Calculated properties

Ca2TeAt2 (P-3m1, No. 164) by r²SCAN+rVV10 -> shortest Ca–Te bond length 3.18 Å, shortest Ca–At bond length 3.22 Å
Zn5CuNi2 (I4/mmm, No. 139) by DFT (r2SCAN) -> ⟨q_Bader⟩(Ni) -0.26 e, ⟨q_Bader⟩(Cu) -0.14 e, ⟨q_Bader⟩(Zn) 0.13 e